{"compound": "bond-cleaving attack of HF, accompanied by H3PO4, on the Si–N bond of the Si3N4 cluster model Si(NHSiH3)2(OH)-NHSiH3 in water", "system": "3 more waters included explicitly, 1 mol dm⁻³ etchant with its components already associated, proceeds associatively", "method": "ωB97M-V/SMD//B3LYP-D4", "remark": "this method missed its lab check", "Gibbs free energy change from the separated reactants to the product complex at 25 °C [kJ mol⁻¹]": -37.2}
{"compound": "combined attack of HF(aq) and H3O⁺(aq) that cleaves the Si–N bond in silicon nitride modeled as the cluster Si(NHSiH3)2F-NHSiH3", "system": "3 more waters included explicitly, 1 mol dm⁻³ etchant with its components already associated, proceeds associatively", "method": "DLPNO-CCSD(T)/CBS//B3LYP-D4 plus ωB97M-V/SMD solvation", "remark": "this method missed its lab check", "Gibbs free energy change from the separated reactants to the product complex at 25 °C [kJ mol⁻¹]": -81.8}
{"compound": "the aqueous cleavage of the Si-Si bond of Si(SiH3)F2-SiH3 (a cluster model of silicon) by OH⁻", "system": "3 further explicit waters, etchant at 1 mol/L, associative path", "method": "DLPNO-CCSD(T)/CBS//B3LYP-D4 plus ωB97M-V/SMD solvation", "remark": "this method missed its lab check", "Gibbs free energy change from the separated reactants to the product complex at 25 °C [kJ mol⁻¹]": -166.2}
{"compound": "H3O⁺-assisted cleavage of the Si–O bond by HF in water for the Si(OH)F2-OSiH3 cluster model of SiO2", "system": "3 more waters included explicitly, 1 mol dm⁻³ etchant with its components already associated, proceeds associatively", "method": "DLPNO-CCSD(T)/CBS//B3LYP-D4 plus ωB97M-V/SMD solvation", "remark": "this method missed its lab check", "Gibbs free energy change from the separated reactants to the product complex at 25 °C [kJ mol⁻¹]": 25.5}
{"compound": "H2SO4-assisted hydrolysis of the Si–O bond in the SiO2 cluster model Si(OH)F2-OSiH3 in aqueous solution", "system": "3 more waters included explicitly, 1 mol dm⁻³ etchant with its components already associated, proceeds associatively", "method": "PBE0-D3(BJ)/SMD//B3LYP-D4", "remark": "this method missed its lab check", "Gibbs free energy change from the separated reactants to the product complex at 25 °C [kJ mol⁻¹]": 29.3}
{"compound": "aqueous-phase scission of the gallium–antimony bond in GaCl2(H2O)-SbH2 (a molecular model for GaSb) by HCl", "system": "pathway with the new ligand coordinating to the metal first, 3 additional explicit waters, preformed etchant complex at 1 mol/L", "method": "r2SCAN-D4/SMD//B3LYP-D4", "remark": "this method missed its lab check; includes the metal's uptake of water; the metal may hold too few waters", "Gibbs free energy change from the separated reactants to the product complex at 25 °C [kJ mol⁻¹]": -11.0}
{"compound": "Si–N scission by HF2⁻(aq) at SiF2-NH in cyclo-SiF2NH(SiH2NH)2 (Si3N4 cluster model)", "system": "microsolvated by 3 extra waters, 1 mol/L etchant, associative route", "method": "ωB97M-V/C-PCM//B3LYP-D4", "remark": "this method missed its lab check", "Gibbs free energy change from the separated reactants to the product complex at 25 °C [kJ mol⁻¹]": -67.6}
{"compound": "the aqueous cleavage of the Si-N bond of Si(NH2)3-N(CH3)SiH3 (a cluster model of SiCN) by F⁻", "system": "3 further explicit waters, etchant at 1 mol/L, associative path", "method": "LC-ωPBE-D3(BJ)/SMD//B3LYP-D4", "remark": "this method missed its lab check", "Gibbs free energy change from the separated reactants to the product complex at 25 °C [kJ mol⁻¹]": 17.4}
{"compound": "cleavage of the Si–N bond in the silicon nitride model cluster Si(OH)3-NH2 by aqueous OH⁻ in the presence of N(CH3)4⁺", "system": "3 more waters included explicitly, 1 mol dm⁻³ etchant with its components already associated, proceeds associatively", "method": "ωB97M-V/SMD//B3LYP-D4", "remark": "this method missed its lab check", "Gibbs free energy change from the separated reactants to the product complex at 25 °C [kJ mol⁻¹]": -60.3}
{"compound": "F⁻-induced Si–Sn bond scission in the SiGeSn model cluster SiH3-SnH3 in water", "system": "microsolvated by 3 extra waters, 1 mol/L etchant, associative route", "method": "DLPNO-CCSD(T)/CBS//B3LYP-D4 plus ωB97M-V/SMD solvation", "remark": "this method missed its lab check", "Gibbs free energy change from the separated reactants to the product complex at 25 °C [kJ mol⁻¹]": -8.6}
{"compound": "Ge–O bond rupture in Ge(OH)3-OH on reaction with HF in aqueous medium", "system": "microsolvated by 3 extra waters, 1 mol/L etchant, associative route", "method": "r2SCAN-D4/SMD//B3LYP-D4", "remark": "this method missed its lab check", "Gibbs free energy change from the separated reactants to the product complex at 25 °C [kJ mol⁻¹]": -5.6}
{"compound": "aqueous-phase scission of the niobium–oxygen bond in NbO(OH)2-ONbO(OH)2 (a molecular model for Nb2O5) by HCl", "system": "pathway with the new ligand coordinating to the metal first, 3 additional explicit waters, preformed etchant complex at 1 mol/L", "method": "ωB97M-V/C-PCM//B3LYP-D4", "remark": "this method missed its lab check; includes the metal's uptake of water; the metal may hold too few waters; forms with a further bridge, which can be much lower, were left out", "Gibbs free energy change from the separated reactants to the product complex at 25 °C [kJ mol⁻¹]": -22.8}